Calculated properties

Within TPSS, Ga3Al5Sb2As6 (Cm) (remark: doubtful: it includes the strain energy of another functional's geometry) is found to have an energy of mixing from Ga3Al5Sb8 and Ga3Al5As8 in the Cm structure of 16.70 meV/atom.